First-principles data

Pb<sub>3</sub>Bi<sub>2</sub>Te<sub>6</sub> (space group R-3m, #166) | HSE (remark: without spin-orbit coupling) | theoretical band gap: 1.0 eV
Mg<sub>2</sub>HgTe<sub>3</sub>(010) surface (space group Cc, #9) | the study of adsorption in HSE06 (starting from r2SCAN+rVV10's structures) | adsorption energy of O by HSE06: 0.96 eV | adsorption energy of S by HSE06: 0.32 eV | adsorption energy of O less that of S by HSE06: 0.63 eV
MoCoB (space group Pnma), (101) surface, no spin | r²SCAN | work function: 4.8 eV
hexagonal dysprosium oxide, Co in an interstitial position | the study of a defect (r2SCAN, against HSE06's band edges) | defect's formation energy in mid-gap, under the growth that favours it: 3.01 eV | interstitial's formation energy in mid-gap, from its element: 3.01 eV